Calculated properties

When ordered Hg0.25Cd0.75S0.75Te0.25 in R3m is calculated with PET-MAD-S 1.6 (machine-learned potential), the lowest optical-branch frequency at the BZ center (negative for an imaginary mode) is 22.82 1/cm.
When the strontium tantalum oxide SrTa2O6 in P4/mmm (biaxially strained by +2% in the (001) plane) is calculated with LDA (remark: doubtful), the hole effective mass (harmonic mean over directions) is 1.443 m_0.
When HfNiAl in P-62m (-2.4% uniaxial strain along [1-100]) is calculated with r2SCAN, the density of states N(E) averaged over approximately EF ± 0.2 eV is 0.425 states/eV per atom and the uniaxial stress σ (positive in tension) is -1.744 GPa.
We ran HSE06 on PbTi2SnO6 in Amm2 (-1.5% uniaxial strain along [100]) and found that its computed band-gap energy is 2.64 eV.